Simulation summary

monoclinic ordered Zn0.75Hg0.25S0.25Se0.75 [Pm, No. 6]
functional: PET-OMAD-S (machine-learned potential)
remark: without LO-TO splitting
highest phonon wavenumber at q = 0 (without LO–TO splitting): 275 cm^-1

monoclinic Ge3Mg2S6Zn [P2/m, No. 10]
functional: PET-OMAD-S (machine-learned potential)
remark: without LO-TO splitting
highest phonon wavenumber at q = 0 (without LO–TO splitting): 295 cm^-1

orthorhombic indium gallium aluminum phosphide InGa4AlP6 [Pmm2, No. 25]
functional: PET-MAD-S 1.6 (machine-learned potential)
remark: without LO-TO splitting
highest phonon wavenumber at q = 0 (without LO–TO splitting): 455 cm^-1

Cr4Ga [I4/m]
functional: PET-OMat-S (machine-learned potential)
remark: without LO-TO splitting
highest phonon wavenumber at q = 0 (without LO–TO splitting): 316 cm^-1

Mg2ZnGeO4 [C2/m]
functional: DFT (PBEsol)
remark: without LO-TO splitting
highest phonon wavenumber at q = 0 (without LO–TO splitting): 516 cm^-1

tetragonal zinc manganese germanide ZnMnGe [P4/nmm, No. 129]
functional: DFT (PBEsol)
remark: not the ground state; without LO-TO splitting
highest phonon wavenumber at q = 0 (without LO–TO splitting): 285 cm^-1

rhombohedral intermetallic La4Ag2CdGa [R-3m, No. 166]
functional: PET-OMat-S (machine-learned potential)
remark: without LO-TO splitting
highest phonon wavenumber at q = 0 (without LO–TO splitting): 122 cm^-1

triclinic C10H10Cl2CdN6O2 [P-1, No. 2], at 2 GPa
functional: PET-OMat-S+D3(BJ) (machine-learned potential)
remark: without LO-TO splitting
highest phonon wavenumber at q = 0 (without LO–TO splitting): 3402 cm^-1

C6H10N2O4 [Ibam], at 4.5 GPa
functional: rVV10
remark: without LO-TO splitting
highest phonon wavenumber at q = 0 (without LO–TO splitting): 3153 cm^-1

Ba2PbWO6 [C2/m]
functional: DFT (PBEsol)
remark: without LO-TO splitting
highest phonon wavenumber at q = 0 (without LO–TO splitting): 774 cm^-1

rhombohedral ordered Mg0.8Zn0.2Te [R-3m, No. 166]
functional: PET-MAD-S 1.6 (machine-learned potential)
remark: without LO-TO splitting
highest phonon wavenumber at q = 0 (without LO–TO splitting): 272 cm^-1

tetragonal titanium ruthenium germanide TiRu4Ge3 [I4/mmm, No. 139]
functional: PET-OMat-S (machine-learned potential)
remark: without LO-TO splitting
highest phonon wavenumber at q = 0 (without LO–TO splitting): 319 cm^-1

tetragonal barium tantalum oxide BaTa7O9 [P4/mmm, No. 123]
functional: DFT (PBEsol)
remark: without LO-TO splitting
highest phonon wavenumber at q = 0 (without LO–TO splitting): 582 cm^-1

tetragonal potassium uranium oxide K2UO4 [I4/mmm, No. 139]
functional: DFT (PBEsol)
remark: without LO-TO splitting
highest phonon wavenumber at q = 0 (without LO–TO splitting): 684 cm^-1

rhombohedral ordered Mg0.2Cd0.8S0.6Se0.4 [R3m, No. 160]
functional: MACE-MPA-0 (machine-learned potential)
remark: without LO-TO splitting
highest phonon wavenumber at q = 0 (without LO–TO splitting): 338 cm^-1

triclinic C4H8N10O8 [P-1, No. 2], at 2 GPa
functional: rVV10
remark: without LO-TO splitting
highest phonon wavenumber at q = 0 (without LO–TO splitting): 3362 cm^-1

tetragonal AgBi2CuO2Se2 [P-4m2, No. 115]
functional: MACE-MPA-0 (machine-learned potential)
remark: without LO-TO splitting
highest phonon wavenumber at q = 0 (without LO–TO splitting): 381 cm^-1

NbMnRhAl [F-43m]
functional: HSE06 hybrid DFT
remark: without LO-TO splitting
highest phonon wavenumber at q = 0 (without LO–TO splitting): 320 cm^-1

tetragonal intermetallic Fe5Pt3 [I4/mmm, No. 139]
functional: HSE06 hybrid DFT
remark: doubtful: the run may have ended in a false, metastable or unconverged electronic or spin state; without LO-TO splitting
highest phonon wavenumber at q = 0 (without LO–TO splitting): 252 cm^-1

ReNi4 [I4/m]
functional: SevenNet-0 (machine-learned potential)
remark: without LO-TO splitting
highest phonon wavenumber at q = 0 (without LO–TO splitting): 237 cm^-1

Sc3PtCu2 [P4/mmm]
functional: MACE-MPA-0 (machine-learned potential)
remark: without LO-TO splitting
highest phonon wavenumber at q = 0 (without LO–TO splitting): 201 cm^-1

monoclinic calcium potassium iodide CaK2I4 [C2/m, No. 12]
functional: r2SCAN meta-GGA
remark: without LO-TO splitting
highest phonon wavenumber at q = 0 (without LO–TO splitting): 181 cm^-1

monoclinic ordered Rb0.5Na0.5AgSe [C2/m, No. 12]
functional: PET-OMat-S (machine-learned potential)
remark: without LO-TO splitting
highest phonon wavenumber at q = 0 (without LO–TO splitting): 267 cm^-1

tetragonal intermetallic RhPtAl2 [P4/mmm, No. 123]
functional: PET-OMat-S (machine-learned potential)
remark: without LO-TO splitting
highest phonon wavenumber at q = 0 (without LO–TO splitting): 313 cm^-1